We ran r2SCAN ΔSCF on r2SCAN+rVV10 geometries on a C atom (bonded to 3 H and C) of intact adsorbed MeCHO on dried amorphous SiO2, with strained, exposed Si and 1.4 free OH per nm² (coverage 0.69 per nm²) (remark: not checked against measurements; one small patch, and a learned potential made the glass; the surface is metastable, as it has a lower form; at best metastable, as a reacted form is lower; less sure, as electrons probably drifted into a level that the hole pulls down) and found that its core-level C 1s binding-energy shift (relative to C bonded to 3 H and C in gaseous MeCHO) is 0.55 eV and its final-state (screening) part of the C 1s shift (relative to C bonded to 3 H and C in gaseous MeCHO) is -0.93 eV.